First-principles data

When CaBi2SnO6 (space group R3) is calculated with PBEsol, the volume is 14.6 Å³/atom.
We ran HISS on La2Zn3Al (space group Cm) and found that its density of states within about 0.2 eV of the Fermi level is 0.519 states/eV per atom.
We ran SCAN+rVV10 on YTi2N3 (space group P-3m1) and found that its density of states within about 0.2 eV of the Fermi level is 0.335 states/eV per atom.
When ZnNi2Cu3 (space group P6/mmm) is calculated with HSE06, the lowest optical phonon at the zone centre (negative if imaginary) is -95.10 cm⁻¹.
When Sn6TeSe3 (space group Amm2) is calculated with HSE06 (remark: doubtful: it includes the strain energy of another functional's geometry), the formation energy is -0.07 eV/atom.
When V2SSeTe2 (space group R3m) (constrained to the Zr2SSeTe2 lattice) is calculated with r2SCAN+rVV10, the density of states within about 0.2 eV of the Fermi level is 0.658 states/eV per atom, the spin polarisation near the Fermi level is 55.16 % and the largest spin moment on one atom is 1.687 μB.
We ran HSE06 on CsRb5Au2Br4 (space group C2/m) (-0.5% biaxial strain in the (001) plane) and found that its computed smallest direct gap is 3.759 eV.
When AuCu4Sn3 (space group Pmm2) is calculated with HSE06, the formation energy is 0.05 eV/atom.